Calculations on Hf3O (R-3c) with r²SCAN yield a V/N of 17.1 Å³/atom.

Calculations on B5Co4Ir2Mn (P-3m1) with r²SCAN yield a V/N of 9.6 Å³/atom.

With r²SCAN, we obtain for Al7Be6In5N24Si6 (P1) a V/N of 10.2 Å³/atom.

Calculations on TiGe3N5 (Pnma) with r2SCAN+rVV10 yield a V/N of 14.5 Å³/atom.

With r²SCAN, we obtain for C2MnTi3 (P63/mmc) a V/N of 12.6 Å³/atom.

Calculations on O6TiVZr (Pca21) with r2SCAN+U yield a V/N of 10.4 Å³/atom.

Calculations on AgPt3Ti2 (Pbcm) with r²SCAN yield a V/N of 15.9 Å³/atom.

Calculations on I11K2P7 (P1) with r2SCAN+rVV10 yield a V/N of 39.1 Å³/atom.

With r2SCAN+rVV10, we obtain for AsCdSn (R-3m) a V/N of 28.9 Å³/atom.

With r2SCAN+rVV10, we obtain for GaPdS3 (P2/m) a V/N of 20.8 Å³/atom.

Calculations on Cl3CrH4N (Cc) with r2SCAN+rVV10 yield a V/N of 13.7 Å³/atom.

Calculations on Cr2Ir3Mn2Pt (Pmm2) with r²SCAN yield a V/N of 13.9 Å³/atom.

Calculations on YInN2 (Pnma) with r²SCAN yield a V/N of 13.8 Å³/atom.

Calculations on Pt2Se (P-1) with r2SCAN+rVV10 yield a V/N of 17.6 Å³/atom.

Calculations on Ca5Cu4S7 (P-3m1) with r²SCAN yield a V/N of 19.2 Å³/atom.

With r²SCAN, we obtain for Cu2Fe5Ni2O12 (C2/m) a V/N of 10.2 Å³/atom.

With r²SCAN, we obtain for MgIn2SiN4 (Pna21) a V/N of 12.9 Å³/atom.

Calculations on B6CaHf3O18Sr2 (R3) with PBE0 yield a V/N of 11.9 Å³/atom.

With r2SCAN+rVV10, we obtain for Bi2S5Sn (P21/m) a V/N of 24.8 Å³/atom.

Calculations on F2OPt (C2/m) with r2SCAN+rVV10 yield a V/N of 12.3 Å³/atom.

Calculations on F20In3NO2RbSc3 (Pm) with r²SCAN yield a V/N of 13.7 Å³/atom.

Calculations on Al5Fe2Ga3 (P21) with r²SCAN yield a V/N of 16.0 Å³/atom.

Calculations on N4P2SSi (P-3) with r2SCAN+rVV10 yield a V/N of 13.3 Å³/atom.

With r²SCAN, we obtain for As2CaS6Si (C2) a V/N of 27.0 Å³/atom.

With r2SCAN+rVV10, we obtain for Nb2O4(SeO3) (P21) (no spin) a V/N of 13.5 Å³/atom.

Calculations on Ag2BaO8Te2 (C2) with r²SCAN yield a V/N of 16.0 Å³/atom.

Calculations on AlLaS5Si (P21/c) with r2SCAN+rVV10 yield a V/N of 21.2 Å³/atom.

Calculations on Cd2Mg3O5 (P63/mmc) with r²SCAN yield a V/N of 10.9 Å³/atom.

With r²SCAN, we obtain for B4Si3 (P-1) a V/N of 12.8 Å³/atom.

With r²SCAN, we obtain for Cr3Ni3V (P-6m2) a V/N of 11.5 Å³/atom.

Calculations on CrMn6O7 (P-4m2) with r2SCAN+U yield a V/N of 13.0 Å³/atom.

With r²SCAN, we obtain for Ag2GeMgPo4 (I-4) a V/N of 35.2 Å³/atom.